{"compound": "wurtzite AlN", "space_group": "P6_3mc", "system": "gallium-hafnium pair (Ga(Al)–Hf(Al)), charge 0, spin 1/2, about C1 symmetry, nucleus: N with 4 Al at 1.87 to 1.90 Å, 3.56 Å from the atom with the most spin", "method": "HSE06 hybrid DFT", "principal component of A(¹⁴N) with the smallest absolute value [MHz]": 23.7, "intermediate-magnitude principal value of the ¹⁴N hyperfine tensor [MHz]": 23.8, "¹⁴N hyperfine A-tensor eigenvalue with the largest absolute value [MHz]": 29.1, "core-polarization correction to the ¹⁴N Fermi-contact hyperfine coupling [MHz]": -1.21}